DFT results

one F atom replacing one O atom in amorphous In-Ga oxide (In:Ga atomic ratio 3:1) (averaged over sites, Fermi level at EC, chemical potentials from ½F2 and ½O2) was studied in HSE06 (relaxed in HSE06) (remark: a learned potential made the glass; not checked against measurements; some sites trap no further electrons), where its formation energy in charge state +1 equals -1.07 eV.

Within rev-vdW-DF2, CH2_ads on molybdenum (110) (remark: this method missed its lab check) is found to have an energy of formation from CH4(g) and H2(g) of 0.24 eV.